DFT results

harmonic transition-state theory on optB88-vdW//rev-vdW-DF2 run on Al(N(CH3)2)* → Al* + N(CH3)2* on the Mo(111) surface (remark: the same calculation in rev-vdW-DF2 missed its lab check on barriers) finished: log₁₀ of the forward rate constant k_f (s⁻¹) at 200 °C = 9.3, log₁₀ of the forward rate constant k_f (s⁻¹) at 300 °C = 10.0, log₁₀ of the forward rate constant k_f (s⁻¹) at 400 °C = 10.5, common logarithm of the rate constant of the back reaction in s⁻¹ per site, at 300 °C and unit coverages = 9.2